First-principles data

Ti4TaN5 (I4/m, No. 87)
functional: DFT-r2SCAN
ρ_ph(300 K) along the best-conducting direction (r2SCAN): 19.96 μΩ-cm
resistivity anisotropy ρ_max/ρ_min (r2SCAN): 1.31
ρ_ph(77 K) from Ziman's formula with r2SCAN: 2.46 μΩ-cm
r2SCAN phonon-limited TCR at 300 K: 0.407 % per K
Drude mean free time of electrons at 300 K from the r2SCAN functional: 3.9 fs
plasma energy ħω_p (r2SCAN): 7.26 eV

Pt2HgPo3 (P-3m1, No. 164)
functional: vdW-DF3-opt2
enthalpy of formation: -0.18 eV/atom

Ba2Ni(OH)6 (P21/c)
functional: HSE06, on the structure from r2SCAN+U
high-frequency dielectric constant: 2.99

Sc2ZnGe2 (P4/mbm, No. 127)
functional: Meep, on r2SCAN
365 nm extinction ratio as a wire-grid polarizer: 31.9 dB
pass-axis transmittance of the wire grid at 365 nm: 65 %